Simulation summary

formula & system & functional & remark & C_Q(¹⁷O) [MHz] \\
\hline
amorphous InGaZnO4 of low density (5.53 g/cm³) & O atom (bonded to 3 In and 1 Zn at 2.09 to 2.16 Å), defect-free, quenched sample 3 & HSE06 on r2SCAN geometries & such values missed their lab check; a learned potential made the glass & -3.07 \\